Calculated properties

Compound	System	Functional	Remark	Result
second transition-state structure of Si-N bond rupture in aqueous Si(NHSiH3)(NH2)2-NH2 (Si₃N₄ cluster) by HF2⁻ plus NH4⁺	3 further explicit waters, etchant at 1 mol/L, its parts already together, associative path; at this point: Si-N breaks	ωB97M-V/SMD//B3LYP-D4	-	Si(central)–N(leaving) Wiberg index 0.13; intrinsic atomic orbital partial charge on the central silicon atom 1.82 e; leaving-nitrogen IAO charge -0.84 e
the first intermediate in the aqueous cleavage of the Si-N bond of Si(NH2)2(OH)-NHSiH3 (a cluster model of silicon nitride) by H3PO4	6 further explicit waters, etchant at 1 mol/L, associative path; at this point: adduct	ωB97M-V/SMD//B3LYP-D4	-	Si(central)–N(leaving) Wiberg index 0.77; intrinsic atomic orbital partial charge on the central silicon atom 1.76 e; leaving-nitrogen IAO charge -1.18 e
intermediate in aqueous OH⁻ cleavage of the Si-N bond of SiF3-NHSiH3, a Si3N4 cluster model	no further explicit waters, etchant at 1 mol/L, associative path; at this point: adduct	ωB97M-V/SMD//B3LYP-D4	-	Si(central)–N(leaving) Wiberg index 0.75; intrinsic atomic orbital partial charge on the central silicon atom 1.95 e; leaving-nitrogen IAO charge -1.20 e; Si-O Wiberg bond order (new bond) 0.70
the first intermediate in the aqueous cleavage of the Si-N bond of SiF3-N(SiH3)2 (a cluster model of silicon nitride) by acid hydrolysis with H3O⁺	6 further explicit waters, etchant at 1 mol/L, associative path; at this point: adduct	ωB97M-V/SMD//B3LYP-D4	-	Si(central)–N(leaving) Wiberg index 0.77; intrinsic atomic orbital partial charge on the central silicon atom 1.96 e; leaving-nitrogen IAO charge -1.33 e; Si-O Wiberg bond order (new bond) 0.57
second TS in aqueous-phase acid hydrolysis of the Si-N linkage of the SiF3-NHSiH3 silicon nitride cluster by H3O⁺	2 further explicit waters, etchant at 1 mol/L, associative path; at this point: H transfer	ωB97M-V/SMD//B3LYP-D4	-	Si(central)–N(leaving) Wiberg index 0.66; intrinsic atomic orbital partial charge on the central silicon atom 2.02 e; leaving-nitrogen IAO charge -1.09 e
the fifth transition state in the aqueous cleavage of the Si-N bond of SiF3-N(SiH3)2 (a cluster model of silicon nitride) by HF	6 further explicit waters, etchant at 1 mol/L, associative path; at this point: Si-N breaks	ωB97M-V/SMD//B3LYP-D4	-	Si(central)–N(leaving) Wiberg index 0.07; intrinsic atomic orbital partial charge on the central silicon atom 2.02 e; leaving-nitrogen IAO charge -1.17 e
second transition state for NH3-assisted hydrolysis of the Si–N bond in the silicon nitride cluster model Si(OH)3-NHSi(OH)3 in aqueous solution	3 further explicit waters, etchant at 1 mol/L, associative path; at this point: H transfer	ωB97M-V/SMD//B3LYP-D4	-	Si(central)–N(leaving) Wiberg index 0.50; intrinsic atomic orbital partial charge on the central silicon atom 1.84 e; leaving-nitrogen IAO charge -1.10 e
the first intermediate in the aqueous cleavage of the Si-N bond of Si(NH2)2(OH)-NHSiH3 (a cluster model of silicon nitride) by OH⁻	4 further explicit waters, etchant at 1 mol/L, associative path; at this point: adduct	ωB97M-V/SMD//B3LYP-D4	-	Si(central)–N(leaving) Wiberg index 0.71; intrinsic atomic orbital partial charge on the central silicon atom 1.74 e; leaving-nitrogen IAO charge -1.18 e
TS2 for F⁻-mediated Si–N bond cleavage of Si(OH)3–NHSiH3 in water, a cluster model of Si₃N₄	6 further explicit waters, etchant at 1 mol/L, associative path; at this point: H transfer	ωB97M-V/SMD//B3LYP-D4	-	Si(central)–N(leaving) Wiberg index 0.50; intrinsic atomic orbital partial charge on the central silicon atom 1.88 e; leaving-nitrogen IAO charge -1.06 e
the fourth intermediate in the aqueous cleavage of the Si-N bond of SiF3-NHSi(CH3)3 (a cluster model of SiCN) by H3PO4	3 further explicit waters, etchant at 1 mol/L, associative path; at this point: adduct	ωB97M-V/SMD//B3LYP-D4	-	Si(central)–N(leaving) Wiberg index 0.47; intrinsic atomic orbital partial charge on the central silicon atom 1.92 e; leaving-nitrogen IAO charge -0.91 e
first TS of Si-N bond scission by H3PO4 in aqueous solution (Si(NH2)2(OH)-NHSiH3 cluster model of silicon nitride)	1 further explicit water, etchant at 1 mol/L, associative path; at this point: Si-O forms and H transfer	ωB97M-V/SMD//B3LYP-D4	the vibrations don't confirm a saddle	Si(central)–N(leaving) Wiberg index 0.84; intrinsic atomic orbital partial charge on the central silicon atom 1.84 e; leaving-nitrogen IAO charge -1.19 e